Q: What does optB88-vdW give for Y8ON5 (Cmmm) (remark: doubtful: it includes the strain energy of another functional's geometry)?
A: The energy of mixing from Y4N3 and Y4O3 in the I4/mmm structure is -10.61 meV/atom.